DFT results

formula, symmetry, system, theory, remark, "near-Fermi-level density of states (DOS, window half-width ≈ 0.4 eV) [states/eV per atom]"
hcp Al, P63/mmc, "(10-10) surface, 9.8 Å film", DFT (PBEsol), -, 0.465
TaW3S6Te2, P3m1, -, DFT (PBE), doubtful, 0.239
potassium nickel selenide (KNi2Se2), #139, -, DFT-LDA, "doubtful: the average over energy may be far from the value at the Fermi level itself, and can even change the other way", 1.103
zeta′-SnAu5, -, -, r2SCAN meta-GGA, doubtful, 0.245